{"formula": "scandium iron silicide (ScFeSi)", "sg": "Pnma, orthorhombic", "case": "(1 0 2) slab", "xc": "r2SCAN", "E_vac − EF [eV]": 3.62}